Task: estimate the GGA-PBE result for Pt₂NiAgAl₄ in #38.
Answer: density of states within about 0.4 eV of the Fermi level 0.296 states/eV per atom

Task: estimate the r²SCAN result for substitutional S on the As site (site 4 of 4) in Ga₃Al₂PAs₄ in #160 (x_S = 25%) (remark: doubtful).
Answer: net spin moment of the cell 0.079 μB and largest spin moment on one atom 0.029 μB

Task: estimate the GGA-PBE result for ordered K₁.₅Na₀.₅Se in #115.
Answer: mean electron effective mass 0.31 m_e

Q: What does GGA-PBE give for BaPbS₂O₈ in #26?
A: The lattice constant a is 5.564 Å, the lattice constant b is 7.203 Å, the lattice constant c is 8.792 Å, the density is 5.057 g/cm³, the mean distance to the nearest neighbour is 1.685 Å and the mean distance from Ba to its 10 nearest neighbours is 2.887 Å.